compound & symmetry & system & measured & functional & remark & mean electron mass [m_e] \\
\hline
O1-nickel(IV) oxide & - & ε_[1-100] = +1.6%, uniaxial & - & optB88-vdW & doubtful: it relaxed to a cell whose proportions differ from the given one's by over 8% & 0.77 \\
Rb3K2AgSb2 & R-3m, No. 166 & - & - & r2SCAN+SOC & - & 0.20 \\
Zr2SnSe6 & C2/m, No. 12 & - & - & HSE06 & doubtful & 0.69 \\
LaTlS2 & R-3m, No. 166 & - & - & r²SCAN & - & 1.05 \\
LiGeNO & Pmmn, No. 59 & - & - & r²SCAN & - & 0.33 \\
MgCd3SSe3 & P3m1, No. 156 & biaxial ε∥ = -1.5%, (0001) plane & - & r²SCAN & - & 0.15 \\
Mg5B3O9F & Cm & - & - & PBEsol & - & 0.46 \\
ordered MgSb0.5As1.5 & Cmc21, No. 36 & - & - & PBEsol+D3(BJ) & - & 0.37 \\
ScInPbCl6 & P312, No. 149 & - & - & PBEsol & - & 3.20 \\
MgPbP2 & I-42d & +2.4% uniaxial strain along [001], other dimensions held & - & GLLB-SC & - & 0.11 \\
CdI3 & C2, No. 5 & biaxial ε∥ = +2.4%, (100) plane & - & PBEsol & doubtful & 0.69 \\
Bi2TeO6 & Cmce, No. 64 & under 6 GPa & - & PBEsol & - & 0.46 \\
SbAlBr6 & C2/m, No. 12 & - & - & HSE06+D3 & - & 2.30 \\
Sb4TeSe3Cl4 & P3m1, No. 156 & biaxial ε∥ = -2.4%, (0001) plane & - & rVV10 & - & 0.21 \\
MgZrIrAl & F-43m, No. 216 & - & - & HSE06 & - & 1.14 \\
wurtzite cadmium(II) selenide & - & applied [0001]–[11-20] shear of +4.5% & unstrained CdSe (wurtzite, P63mc): electron mass 0.13 m_e (300 K) & EV93 & - & 0.12 \\